[PBEsol ΔSCF on r²SCAN+rVV10 geometries] Ru(0001), with a quarter layer of O in hcp hollows (2×2), S atom (bonded to 2 C, and to Ru of the surface) of intact adsorbed thiophene, coverage 0.99 per nm² (remark: not checked against measurements; partly dissociated, with a bond stretched by over 18%; a bond of the surface opens): core-level S 2p3/2 binding-energy shift (relative to S bonded to 2 C in gaseous thiophene, after adding the adsorbate-free surface's work function) = -2.08 eV
[PBEsol ΔSCF on r²SCAN+rVV10 geometries] hydroxylated (-111) face of monoclinic-phase HfO2 bearing 2.3 terminal and 2.3 bridging OH groups per square nanometer, S atom (bonded to 2 C, and to Hf of the surface) of intact adsorbed thiophene, surface concentration Γ = 0.76 nm⁻² (remark: not checked against measurements): core-level S 2p3/2 binding-energy shift (relative to S bonded to 2 C in gaseous thiophene) = -0.52 eV
[PBEsol ΔSCF on r²SCAN+rVV10 geometries] Si(100)-(2×1):H with H–Si–Si–H dimers, S atom (in COS; bonded to C, and to Si of the surface) of reacted COS (inserted into a surface Si-Si bond), surface concentration Γ = 0.85 nm⁻² (remark: not checked against measurements; other products may be lower): S 2p3/2 XPS chemical shift referenced to the S atom bonded to C in the free COS molecule = -3.89 eV
[r²SCAN ΔSCF on r²SCAN+rVV10 geometries] α-cristobalite SiO2(101) with 4.9 single silanols per nm², S atom (in Cl2HHfS; bonded to H and Hf; accepting an H bond from O) of the adsorbed product of the step O-HfCl3* + H2S → O-HfCl2(SH)* + HCl (earlier: HfCl4 binds at O-H and loses Cl as HCl), coverage 0.61 per nm² (remark: not checked against measurements; the product may have lower forms): S 2p3/2 BE shift from S with 2 bonded H neighbors in H2S vapor = -2.23 eV, initial-state part of BE(S 2p3/2) − BE(2p3/2 of S bonded to 2 H in H2S gas) = -0.35 eV, core-hole screening part of the S 2p3/2 CLS relative to S coordinated to 2 H in an isolated H2S molecule = -1.88 eV